DFT results

According to DFT (r2SCAN), Cr3Ni12Ga [P4/mmm, #123] has a magnetisation of 0.38 T and a spin polarisation at Fermi level of 84 %. According to DFT (r2SCAN), Ba8AgGe2 [C2/m] has a magnetisation of 0.036 T and a spin polarisation at Fermi level of -9 %. According to DFT (r2SCAN), Hf3ZrV8 [P3m1, #156] has a magnetisation of 0.23 T and a spin polarisation at Fermi level of -21 %. According to DFT (r2SCAN), Rh2Pd3Pt2 [C2/m, #12] has a magnetisation of 0.52 T and a spin polarisation at Fermi level of -9 %. At the DFT (r2SCAN) level, FrNp2F8 [C2/m] shows a magnetisation of 0.44 T and a spin polarisation at Fermi level of 100 %. According to DFT (r2SCAN), ScNb2Pd9 [P4/mmm, #123] has a magnetisation of 0.073 T and a spin polarisation at Fermi level of 74 %. According to r2SCAN+rVV10, RbLiRuCl6 [P312] has a magnetisation of 0.094 T. According to DFT (r2SCAN), Sc2CrAl3 [P63/mmc, #194] has a magnetisation of 0.35 T and a spin polarisation at Fermi level of -14 %.